Simulation summary

Formula  Space group  Functional  Result
Mo₂RuSe₄  No. 1  r2SCAN  heat of formation -0.6 eV/atom
C₂₄H₂₄CuN₆O₈S₂  No. 2  r2SCAN+rVV10  saturation magnetization 0.020 T
MgPd₃  No. 194  r2SCAN  heat of formation -0.5 eV/atom
AcO(NO3)  Pmmn  r2SCAN  conduction-band effective mass 7.10 mₑ
antiperovskite AlCDy₃  -  r2SCAN  V/N 23 Å3/atom
Ir₄MgYZr₂  No. 166  r2SCAN  CIELAB lightness L* 72; CIELAB a* 6; CIELAB b* 4; chroma in the CIE L*a*b* colour space 7
MgSn4  I4/mmm  r2SCAN  elastic tensor component C11 75.0 GPa; elastic tensor component C12 35.8 GPa; elastic tensor component C13 18.3 GPa; elastic tensor component C33 109 GPa; elastic tensor component C44 17.3 GPa; elastic tensor component C66 12.3 GPa
PdPtZn₄  No. 12  r2SCAN  wavelength of the reflectance dip 410 nm; R at the reflectance dip 43 %